First-principles data

Compound  Space group  System  Method  Remark  Result
hydroxyl-covered monoclinic ZrO<sub>2</sub>(-111) with a bridging OH density of 4.5 × 10¹⁴ cm⁻²  -  O atom (bonded to C; accepting an H bond from O) of intact adsorbed CoCp(CO)2, surface coverage 0.75 nm⁻²  PBEsol ΔSCF on r2SCAN+rVV10 geometries  not checked against measurements  core-level O 1s binding-energy shift (relative to O bonded to C in gaseous CoCp(CO)2) -0.47 eV
a-InGaO (In:Ga = 2:1)  -  O atom (neighbours In at 2.05 Å (which has 6 O), In at 2.12 Å (6 O), In at 2.17 Å (6 O), In at 2.65 Å (5 O); 2.75 Å from the defect) at an O vacancy (charge 0; the missing O was bonded to 2 In and 1 Ga; nearest metals In at 1.6 Å, Ga at 1.7 Å, In at 2.6 Å, In at 3.3 Å and In at 3.6 Å)  r2SCAN ΔSCF  not checked against measurements; a learned potential made the glass  core-electron binding energy shift ΔCEBE of O 1s from the O mean in the defect-free film -0.23 eV
hexagonal La2O3  P-3m1  Si on La's site next to Sr on La's site, charge 0, atom: O with 1 Si at 1.65 Å, 2 La at 2.62 to 2.63 Å and 1 Sr at 2.90 Å, 1.6 Å from the defect  PBEsol ΔSCF on r2SCAN geometries  such values missed their lab check  O 1s core-level shift relative to the same site in the perfect crystal 0.88 eV; O 1s core-level binding energy shift relative to the average over O sites in the perfect crystal 1.01 eV
amorphous InGaZnO<sub>4</sub> with an amorphous HfO<sub>2</sub> overlayer  -  O atom (bonded to 3 Hf at 2.04 to 2.13 Å; 2.7 Å from the defect's centre; 1.7 Å into the amorphous HfO2 from the interface) at an O vacancy with added H (charge +3; 2.7 Å into the amorphous HfO2 from the interface) in a stack  HSE06 ΔSCF  atoms' shifts narrowly missed their lab check; one small model of the interface; includes a wider rearrangement of the stack; atoms move off their sites; the passivant doesn't stay bonded at the defect  O 1s core-level shift with respect to the mean binding energy in the interior of a-HfO<sub>2</sub> without the defect 0.92 eV
SiO<sub>2</sub> on 4H-SiC(0001) and (000-1) (model 4)  -  added O atom (bonded to 3 Si at 1.78 to 1.85 Å; 1.5 Å into the 4H-SiC from the interface at the Si face (0001) of 4H-SiC) at a regular C-C bond with added O (charge +2; 0.9 Å into the 4H-SiC from the interface at the Si face (0001) of 4H-SiC) in a stack  PBEsol ΔSCF on HSE06 geometries  atoms' shifts narrowly missed their lab check; one small model of the interface; atoms move off their sites; the passivant doesn't stay bonded at the defect; a bond of the stack has broken; the named bond stays whole, and another breaks; includes this model's interface dipole  O 1s core-level shift with respect to the mean binding energy in the interior of a-SiO<sub>2</sub> without the defect 1.39 eV; O 1s initial-state shift with respect to the average binding energy in the interior of the amorphous SiO<sub>2</sub> without the defect 2.73 eV; final-state shift ΔE<sub>FS</sub>(O 1s) vs. the mean line inside a-SiO<sub>2</sub> without the defect -1.34 eV
0.25 ML O(hcp)/Ru(0001)-(2×2)  -  O atom (bonded to H and P; donating an H bond to O; one of 2 alike) of intact adsorbed BuPO3H2, surface coverage 0.57 nm⁻²  PBEsol ΔSCF on r2SCAN+rVV10 geometries  not checked against measurements  core-level O 1s binding-energy shift (relative to O bonded to H and P in gaseous BuPO3H2, after adding the adsorbate-free surface's work function) -1.48 eV
a-InZnO (In:Zn = 1:1)  -  O atom (neighbours Zn at 1.90 Å (which has 4 O), Zn at 1.96 Å (3 O), In at 2.05 Å (6 O), Zn at 2.29 Å (4 O); 2.52 Å from the defect) at an O vacancy with one H 2.3 Å away (charge -1; as H on metal; the missing O was bonded to 1 In and 3 Zn; the metals nearest to the vacant site are In at 1.9 Å, Zn at 2.0 Å, Zn at 2.2 Å, Zn at 2.2 Å and In at 3.0 Å)  HSE06 ΔSCF on r2SCAN geometries  not checked against measurements; a learned potential made the glass; it may ionize in a larger cell; metals trap two of the electrons, and in HSE06 such forms are almost never as stable as charge +1; without the cell's charged background, about 0.2 eV higher per unit of positive charge  core-electron binding energy shift ΔCEBE of O 1s from the O mean in the defect-free film -0.29 eV
a-GaZnO (Ga:Zn = 2:1)  -  O atom (of those within 4 Å) whose 1s level changes most at an O vacancy (charge +2)  HSE06 ΔSCF on r2SCAN geometries  not checked against measurements; a learned potential made the glass; without the cell's charged background, about 0.2 eV higher per unit of positive charge; some sites include a lasting rearrangement of the glass  mean O 1s binding energy of 34 sites minus that of all O atoms in the defect-free film 0.43 eV; XPS binding-energy shift of O 1s from the oxygen average in the defect-free film (lowest value among 34 sites) -0.64 eV; XPS binding-energy shift of O 1s from the oxygen average in the defect-free film (highest value among 34 sites) 1.32 eV; ΔE<sub>B</sub>(O 1s) averaged over the 14 sites with a first coordination shell of 2 Ga and 1 Zn, measured from the mean O value in the film without defects 0.33 eV; ΔE<sub>B</sub>(O 1s) averaged over the 3 sites with a first coordination shell of 2 Ga and 2 Zn, measured from the mean O value in the film without defects 0.43 eV; mean O 1s binding energy of the 9 sites bound to 3 Ga minus that of all O atoms in the defect-free film 0.81 eV
amorphous-phase Ga<sub>2</sub>O<sub>3</sub>  -  O atom (neighbours Ga at 1.82 Å (which has 5 O), Ga at 1.92 Å (5 O), Ga at 1.98 Å (5 O); 2.2 Å from the defect) at an O vacancy (charge 0; the missing O was bonded to 3 Ga; nearest metals Ga at 1.4 Å, Ga at 1.5 Å, Ga at 2.8 Å, Ga at 3.2 Å and Ga at 3.3 Å)  LAK ΔSCF on r2SCAN geometries  not checked against measurements; a learned potential made the glass  core-electron binding energy shift ΔCEBE of O 1s from the O mean in the defect-free film 0.40 eV
SiO<sub>2</sub> on InGaZnO<sub>4</sub> (both amorphous, model 2)  -  O atom (bonded to 1 H at 0.99 Å, 1 Zn at 1.98 Å and 1 In at 2.01 Å; bonded to the added H; 0.9 Å into the amorphous InGaZnO4 from the interface) at a Ga vacancy with added H (charge 0; 1.3 Å into the amorphous InGaZnO4 from the interface) in a stack  HSE06 ΔSCF  atoms' shifts narrowly missed their lab check; one small model of the interface; includes a wider rearrangement of the stack; atoms move off their sites  XPS binding-energy shift of O 1s from the same atom's defect-free value 0.60 eV
amorphous SiO2 on β-Ga2O3(-201)  -  O atom (bonded to 1 Si at 1.59 Å and 1 Ga at 1.81 Å with an angle of 137°; 3.1 Å from the defect's centre; 1.1 Å into the amorphous SiO2 from the interface) at interstitial H (charge -1; 1.1 Å into the β-Ga2O3 from the interface) in a stack  HSE06 ΔSCF  atoms' shifts narrowly missed their lab check; one small model of the interface; includes a wider rearrangement of the stack; a lower structure may be missing  XPS binding-energy shift of O 1s from the same atom's defect-free value -2.26 eV
Si0.5Ge0.5(100)-(2×1), with one Cl on each dimer atom  -  O atom (in O3Ru; bonded to Ru) of reacted RuO4 (split into O2Ru (on Ge and Si), O (on Ge and Si) and O (on Si)), coverage 0.82 per nm²  HSE06 ΔSCF on r2SCAN+rVV10 geometries  not checked against measurements; one random arrangement of the alloy; other products may be lower; less sure, as electrons probably drifted into a level that the hole pulls down  ΔBE(O 1s) vs. O bonded to Ru in RuO<sub>4</sub>(g) -3.29 eV